Calculated properties

Formula; Space group; Case; Functional; Remark; Formation energy [eV per atom]
Mn2Co3Al; Cmmm; -; WC; doubtful: it includes the strain energy of another functional's geometry; -0.23
tetragonal Ta₂ZnAl; I4/mmm, No. 139; -; SCAN; -; -0.17
cubic CsRb₂P; Fm-3m, No. 225; -; MS2; -; -0.17
Zr3NiO; Cmcm; -; MS-B86bl; -; -1.29
K2ThBr6; P-31m; -; PET-OMat-S+D3(BJ) (machine-learned potential); -; -2.03
rhombohedral VNb₅N₆; R32, No. 155; -; OFR2; -; -1.39
InMg5; P4/mmm; -; HSE; -; -0.03
orthorhombic LaTiNi₂; Amm2, No. 38; -; GGA-PBEsol; -; -0.16
tetragonal Sr₂Pd; I4/mmm, No. 139; -; HSE; -; -0.45
orthorhombic YAgS₂; Pmm2, No. 25; -; rSCAN; doubtful: it includes the strain energy of another functional's geometry; -1.47
rhombohedral HfSn₃S₇Se; R3m, No. 160; -; LDA; doubtful: it includes the strain energy of another functional's geometry; -0.78
tetragonal SnGeSi₆; P-42m, No. 111; -; GGA-PBEsol; -; 0.07
tetragonal YPt₂Cu; I4/mmm, No. 139; -; RPA@r2SCAN; -; -0.84
orthorhombic RuRh₂; Immm, No. 71; -; SCAN+rVV10; -; 0.01
orthorhombic Zr₂TaRu₆Zn₃; Cmmm, No. 65; -; mBEEF; doubtful: it includes the strain energy of another functional's geometry; -0.34
orthorhombic FrLiCdTeSe; C222₁, No. 20; -; GGA-PBEsol; -; -0.94
hexagonal Zr₆CuP₂; P-62m, No. 189; -; r²SCAN; -; -0.81
hexagonal Ag₂ScAlO₄; P-6m2, No. 187; periodic 2/2 multilayer; GGA-PBEsol; -; -2.15
triclinic W₂Mo₂Se₇S; P1, No. 1; -; r2SCAN+rVV10; -; -0.73
trigonal CoNi₃Mn₂; P3m1, No. 156; -; LDA; doubtful: it includes the strain energy of another functional's geometry; 0.20
rhombohedral LiOsF₆; R-3, No. 148; -; RPA@r2SCAN; -; -2.12
defect chalcopyrite CdAl₂S₄; -; -; r²SCAN; -; -1.18
Ba2GeSe4; P21/m; -; PET-OMat-S (machine-learned potential); -; -1.35
NaMgCuF6; P312; -; vdW-DF-C09; -; -2.56
tetragonal In₃Al₂As₅; I-4m2, No. 119; -; mBEEF; doubtful: it includes the strain energy of another functional's geometry; -0.45
tetragonal Sc₄NiIr₃; I4/mmm, No. 139; -; PET-OMat-S (machine-learned potential); -; -0.90
orthorhombic CaO₃; Aea2, No. 41; -; LDA; -; -1.73
tetragonal Cs₂KRbSe₂; P-4m2, No. 115; -; GGA-PBEsol; -; -1.07
MgZrIrCo; F-43m; -; PET-OMat-S (machine-learned potential); -; -0.50
Ca2CuPt3; R-3m; -; PET-OMat-S (machine-learned potential); -; -0.83
trigonal Na₂RhO₂F; P-3m1, No. 164; -; rSCAN; doubtful: it includes the strain energy of another functional's geometry; -1.83
orthorhombic BaAu₂GeSe₄; I222, No. 23; -; GGA-PBEsol; -; -0.66